Simulation summary

| Compound | Symmetry | Case | Theory | E_form [eV per atom] | expt. |
|---|---|---|---|---|---|
| Rb3K5O4 | P-43m | - | r2SCAN | -1.1 | - |
| triclinic MnGaSb₂O₆ | P1̄ | - | r2SCAN+rVV10 | -1.8 | - |
| rhombohedral Li₂Pt₂Al₃Sn | R3m | - | r2SCAN | -0.7 | - |
| rhombohedral Cs₂Pt₃Se₅ | R3̄m | - | HSEsol | -0.8 | - |
| tetragonal Tl₂AgTaTe₄ | I4̄2m | - | r2SCAN+rVV10 | -0.3 | - |
| monoclinic Ir₃Sb₂Te₄ | P2₁/c | - | r2SCAN+rVV10 | -0.4 | - |
| tetragonal CsRb₂HfF₇ | P4/mbm | - | r2SCAN | -3.5 | - |
| LiLuOF2 | Pbcm | - | r2SCAN | -3.7 | - |
| tetragonal BiTh₂O₅I | P4/nmm | - | r2SCAN+rVV10 | -3.2 | - |
| hexagonal Li₃Sb | P6₃/mmc | - | PBE | -0.6 | - |
| monoclinic Mn₃Ti₃O₈ | C2/m | - | r2SCAN+U | -2.7 | - |
| orthorhombic V₂Pt | Cmcm | - | PBE | -0.3 | - |
| Sn2TeS6 | P-31m | - | PBE | -0.2 | - |
| rhombohedral Cs₂BaEuI₆ | R3 | - | PBE | -1.7 | - |
| tetragonal KNiCl₃ | I4/mcm | - | r2SCAN+U+rVV10 | -1.5 | - |
| hexagonal GdPdTl | P6̄2m | - | r2SCAN | -0.7 | - |
| tetragonal Co₂Pd₅Sn | P4/mmm | - | PBE | -0.2 | - |
| orthorhombic YScGe | Pnma | - | r2SCAN | -0.8 | - |
| 1T-TiTe₂ | P3̄m1 | - | r2SCAN+rVV10 | -0.8 | formation enthalpy -50.9 kcal/mol |
| orthorhombic La₃Pt₄Ge₄ | Immm | - | r2SCAN | -1.0 | - |
| Na3Li | Cmmm | - | r2SCAN | 0.0 | - |
| orthorhombic LaFe₃Si₂ | Imma | - | PBE | -0.4 | - |
| orthorhombic ZrIr | Cmcm | no spin | r2SCAN | -0.9 | - |
| monoclinic CrMnFe₄As₂ | P2₁/m | - | r2SCAN | -0.2 | - |